Computed values

| formula | space group | case | method | (+/−) level relative to the valence band maximum [eV] | (+/−) level's depth below the conduction band minimum [eV] |
|---|---|---|---|---|---|
| orthorhombic InS | Pnnm | substitutional F impurity at the S site (F_S) | r2SCAN with HSE06 band edges | 1.72 | 0.48 |